Calculated properties

- c-In2O3, molybdenum at the indium position adjacent to a fluorine interstitial, charge 0, spin 1, on the In site with 6 O at a mean 2.19 Å, about C1 symmetry, nucleus: In with 6 O at 2.13 to 2.22 Å, 3.35 Å from the atom with the most spin: DD-PBE0 on HSE06 geometries (remark: the sign means little, as η is near 1) CQ(¹¹⁵In) 127 MHz
- GaInO4Zn in No. 10, hafnium at the indium position adjacent to a vacancy on the indium sublattice, Ga and Zn ordered in rows, charge -1, spin 1/2, on the In site with 6 O at a mean 2.19 Å and the In site with 6 O at a mean 2.19 Å, about C1 symmetry, nucleus: In with 6 O at 2.11 to 2.26 Å, 3.99 Å from the atom with the most spin: DD-PBE0 on HSE06 geometries (remark: the sign means little, as η is near 1) CQ(¹¹⁵In) -132 MHz